Task: estimate the MACE-MPA-0 (machine-learned potential) result for ordered Hf<sub>0.5</sub>Zr<sub>0.25</sub>Ti<sub>0.25</sub>O<sub>2</sub> (space group I-42m) (biaxial ε<sub>∥</sub> = +3%, (001) plane).
Answer: E<sub>strain</sub> 30.83 meV/atom and mean in-plane normal stress in the tension-positive convention 14.13 GPa

Q: What does SevenNet-l3i5 (machine-learned potential) give for NiPdCoFe (space group Pmmm) (ε = +3% along [010], all other strain components zero)?
A: The E<sub>strain</sub> is 6.294 meV/atom and the uniaxial stress σ (positive in tension) is 5.279 GPa.

Task: estimate the PET-OMAD-S (machine-learned potential) result for TiGaAl (space group I41md) (+1% uniaxial strain along [001]).
Answer: E<sub>strain</sub> 0.760 meV/atom and uniaxial stress σ (positive in tension) 1.573 GPa

Q: What does r2SCAN meta-GGA give for ordered Cd<sub>0.5</sub>Hg<sub>0.5</sub>Se (space group P-4m2) (biaxial ε<sub>∥</sub> = +0.5%, (001) plane)?
A: The E<sub>strain</sub> is 0.152 meV/atom and the mean in-plane normal stress in the tension-positive convention is 0.196 GPa.

Task: estimate the PET-OMat-S (machine-learned potential) result for Ta5MoC3N3 (space group P3m1) (+2% uniaxial strain along [11-20], other dimensions held).
Answer: E<sub>strain</sub> 7.139 meV/atom and uniaxial stress σ (positive in tension) 10.27 GPa

Q: What does CHGNet 0.3.0 (machine-learned potential) give for ordered Ge<sub>0.5</sub>Si<sub>0.5</sub>O<sub>2</sub> (space group P-42<sub>1</sub>m) (biaxial ε<sub>∥</sub> = +2%, (001) plane)?
A: The E<sub>strain</sub> is 8.017 meV/atom and the mean in-plane normal stress in the tension-positive convention is 6.881 GPa.

Q: What does r2SCAN meta-GGA give for Rb2FBr (space group P4/mbm) (-1% uniaxial strain along [100])?
A: The E<sub>strain</sub> is 0.262 meV/atom and the uniaxial stress σ (positive in tension) is -0.275 GPa.

Task: estimate the EAM (force field) result for Al<sub>3</sub>Ag<sub>2</sub> (space group P-3m1) (uniaxial strain ∥ [0001]: -3%).
Answer: E<sub>strain</sub> 5.008 meV/atom and uniaxial stress σ (positive in tension) -2.894 GPa

Task: estimate the GGA-PBEsol result for SnGeSi6 (space group Pm) (-0.75% uniaxial strain along [010]).
Answer: E<sub>strain</sub> 0.510 meV/atom and uniaxial stress σ (positive in tension) -0.969 GPa

Task: estimate the EAM (force field) result for B33 NiZr (space group Cmcm) (biaxial ε<sub>∥</sub> = -2.4%, (001) plane) (remark: doubtful: it relaxed to a cell whose proportions differ from the given one's by over 8%).
Answer: E<sub>strain</sub> 11.58 meV/atom and mean in-plane normal stress in the tension-positive convention -5.168 GPa

Q: What does PET-OMAD-S (machine-learned potential) give for ordered Zr<sub>0.5</sub>Ti<sub>0.5</sub>O<sub>2</sub> (space group I-4m2) (biaxial ε<sub>∥</sub> = -1.6%, (001) plane)?
A: The E<sub>strain</sub> is 5.672 meV/atom and the mean in-plane normal stress in the tension-positive convention is -4.441 GPa.

Task: estimate the PET-OMAD-S (machine-learned potential) result for Nb<sub>2</sub>CN (space group P4/mmm) (biaxial ε<sub>∥</sub> = +0.5%, (001) plane).
Answer: E<sub>strain</sub> 1.155 meV/atom and mean in-plane normal stress in the tension-positive convention 3.354 GPa

Q: What does GGA-PBEsol give for SnPb<sub>2</sub>SSe<sub>2</sub> (space group Immm) (uniaxial strain ∥ [100]: -0.75%)?
A: The E<sub>strain</sub> is 0.301 meV/atom and the uniaxial stress σ (positive in tension) is -0.452 GPa.

Task: estimate the SevenNet-l3i5 (machine-learned potential) result for WTiN<sub>2</sub> (space group P-6m2) (biaxial ε<sub>∥</sub> = +2%, (0001) plane) (remark: doubtful: it relaxed to a cell whose proportions differ from the given one's by over 8%).
Answer: E<sub>strain</sub> 11.64 meV/atom and mean in-plane normal stress in the tension-positive convention 9.654 GPa

Task: estimate the MACE-MPA-0+D3(BJ) (machine-learned potential) result for ordered Cd<sub>0.5</sub>Zn<sub>0.5</sub>O (space group P3m1) (biaxial ε<sub>∥</sub> = -1%, (0001) plane).
Answer: E<sub>strain</sub> 1.281 meV/atom and mean in-plane normal stress in the tension-positive convention -1.454 GPa

Q: What does PET-OMat-S (machine-learned potential) give for ordered Hf<sub>1.5</sub>Ti<sub>0.5</sub>NbN<sub>3</sub> (space group C2/m) (uniaxial strain ∥ [001]: +3%)?
A: The E<sub>strain</sub> is 8.813 meV/atom and the uniaxial stress σ (positive in tension) is 8.374 GPa.